Calculated properties

monoclinic ordered Mg0.5Zn0.5Cl2 (Pc, No. 7)
functional: HSEsol
remark: doubtful: it includes the strain energy of another functional's geometry
E_mix (ref. ZnCl2 and MgCl2, both Pna21): 0.759 meV atom⁻¹